{"compound": "non-crystalline SiO2 layer over a non-crystalline InGaZnO4 underlayer", "system": "O atom (bonded to 3 Si at 1.74 to 1.77 Å; 4.5 Å from the defect's centre; 5.7 Å into the amorphous SiO2 from the interface) at an O vacancy (charge +2; 3.2 Å into the amorphous SiO2 from the interface) in a stack", "method": "HSE06", "remark": "one small model of the interface; includes a wider rearrangement of the stack; atoms move off their sites", "ground-state IAO charge of O [e]": -0.85}